First-principles data

LaPPd (P6_3/mmc); HSE; DOS within ~0.2 eV of EF 0.162 states/eV per atom
MgScZr2 (P4mm), (110) surface, 4.5 Å film; r2SCAN+SOC; DOS within ~0.2 eV of EF 1.234 states/eV per atom
Ca5ZnIn4 (P4/mmm); r2SCAN+SOC; DOS within ~0.2 eV of EF 0.443 states/eV per atom
Se8TaZr3 (C2/m), 2D slab, 2-layer-thick film; r2SCAN+D3(BJ)-ATM; DOS within ~0.2 eV of EF 0.305 states/eV per atom
MgYAu2 (P4/mmm); WC (remark: doubtful); DOS within ~0.2 eV of EF 0.523 states/eV per atom; mean Fermi speed 6.251 10⁵ m/s
BCPdY (100) (P4/nmm), 11.1 Å thin film; r²SCAN; DOS within ~0.2 eV of EF 0.212 states/eV per atom
ScIBr (P21/m), sheet, 1 layer; r²SCAN (remark: doubtful: the cells may differ in a second way, such as a distortion that only some of them made, so their differences needn't come from the stated change); DOS within ~0.2 eV of EF 0.751 states/eV per atom
BiCa2Pd2 (C2/c); MS-PBEl; DOS within ~0.2 eV of EF 0.437 states/eV per atom
FeB4 (P63/mmc), (10-10) surface, 4.9 Å film; HSE; DOS within ~0.2 eV of EF 0.157 states/eV per atom; spin polarization ratio near the Fermi energy -42.13 %; largest single-site spin moment (m_max) 2.837 Bohr magnetons
IrLaP2Ru (100) (P4/nmm), 8.4 Å thin film; vdW-DF-C09; DOS within ~0.2 eV of EF 0.570 states/eV per atom
CoCrP2 (P21/m); r²SCAN; DOS within ~0.2 eV of EF 0.593 states/eV per atom
IrS4Sn (C2/m), 2D slab, 2-layer-thick film; r2SCAN+D3(BJ); DOS within ~0.2 eV of EF 0.597 states/eV per atom
Fe2Ge2Np (100) (I4/mmm), 4.0 Å thin film; r2SCAN+SOC (remark: doubtful); DOS within ~0.2 eV of EF 0.667 states/eV per atom; largest single-site spin moment (m_max) 2.480 Bohr magnetons; maximum on-site orbital magnetic moment (absolute value) 0.423 Bohr magnetons
Pd2SnTi, thin film exposing the (110) face, approximately 9 Å thick, with Pt on the outermost Pd sites; rev-vdW-DF2; DOS within ~0.2 eV of EF 0.776 states/eV per atom
orthorhombic Np (001), 8.3 Å thin film; r²SCAN; DOS within ~0.2 eV of EF 2.539 states/eV per atom
CaGaScZn (110) (F-43m), 9.7 Å thin film; DFT-LDA; DOS within ~0.2 eV of EF 0.752 states/eV per atom
D022 Al3V (100), 3.7 Å thin film; GGA-PBEsol; DOS within ~0.2 eV of EF 0.776 states/eV per atom; spin polarization ratio near the Fermi energy -7.85 %; largest single-site spin moment (m_max) 1.319 Bohr magnetons
TiPdNiAu (I-4m2); HSE; DOS within ~0.2 eV of EF 0.296 states/eV per atom; mean Fermi speed 5.986 10⁵ m/s
BiSbSnZn, thin film exposing the (11-20) face, thickness t ≈ 9 Å (ordered-cell indices); DFT-LDA; DOS within ~0.2 eV of EF 0.149 states/eV per atom
TaNb2W3 (P4/mmm), (110) surface, 6.8 Å film; HISS+SOC; DOS within ~0.2 eV of EF 0.655 states/eV per atom
CoCrP (010) (Pnma), 5.2 Å thin film; r²SCAN; DOS within ~0.2 eV of EF 0.790 states/eV per atom; spin polarization ratio near the Fermi energy 25.08 %; largest single-site spin moment (m_max) 3.216 Bohr magnetons
Al3LaSc2, thin film exposing the (110) face, thickness t ≈ 12 Å (ordered-cell indices); SCAN+rVV10; DOS within ~0.2 eV of EF 0.509 states/eV per atom
BaFe2H6, thin film exposing the (10-11) face, thickness t ≈ 9 Å (ordered-cell indices), F substitution at the outermost H sites; HSE; DOS within ~0.2 eV of EF 0.018 states/eV per atom; largest single-site spin moment (m_max) 3.207 Bohr magnetons
Al4Co3Cu (110) (P4/mmm), 6.0 Å thin film; GGA-PBEsol; DOS within ~0.2 eV of EF 0.782 states/eV per atom